Crystal & Space group & Theory & Remark & net spin moment [μB/atom] \\
\hline
layered perovskite Sr2MoO4 & I4/mmm & r2SCAN meta-GGA & - & 0.00 \\
monoclinic Ag$_{2}$SnTe$_{3}$ & Cc, monoclinic & r²SCAN+rVV10 & - & 0.00 \\
cubic Ba$_{6}$CeO$_{8}$ & Fm-3m, cubic & r2SCAN meta-GGA & - & 0.00 \\
hexagonal O$_{4}$Sn$_{3}$Sr & P-62c, hexagonal & HSE06 hybrid DFT & - & 0.00 \\
trigonal BaCrO$_{6}$Re & P312, trigonal & r²SCAN+U & - & 0.00 \\
GeI2Br & C2/m & r²SCAN+rVV10 & - & 0.00 \\
cubic AuCu$_{4}$Tb & F-43m, cubic & r2SCAN meta-GGA & 4f moments left out & 0.00 \\
triclinic Cu$_{7}$Zn$_{5}$ & P-1, triclinic & r2SCAN meta-GGA & - & 0.00 \\
orthorhombic CoTa$_{5}$ & Cmmm, orthorhombic & r2SCAN meta-GGA & - & 0.00 \\
La3Co & Pnma & DFT (PBEsol) & - & 0.00 \\
orthorhombic CdGaSSb & Pmn2$_{1}$, orthorhombic & r²SCAN+rVV10 & - & 0.00 \\
monoclinic La$_{2}$O$_{6}$S & C2/c, monoclinic & r²SCAN+rVV10 & - & 0.00 \\
rhombohedral BiO$_{6}$Sc$_{3}$ & R-3, rhombohedral & r2SCAN meta-GGA & - & 0.00 \\
MgSc2O4 & Fd-3m & HSE06 hybrid DFT & - & 0.00 \\
tetragonal Cu$_{2}$Sc & I4/mmm, tetragonal & DFT (PBEsol) & - & 0.00 \\
monoclinic CoLa$_{2}$O$_{6}$Pt & P2$_{1}$/c, monoclinic & r²SCAN+U & - & 0.00 \\